{"compound": "Al8SbAs7", "space_group": "F-43m, cubic", "system": "Au_{i} center, ordered alloy", "method": "r2SCAN meta-GGA", "remark": "this charge state isn't settled", "QTAIM charge of the Au atom with the defect in the +1 charge state [e]": -0.94, "QTAIM charge of the Au atom with the defect in the -1 charge state [e]": -1.29}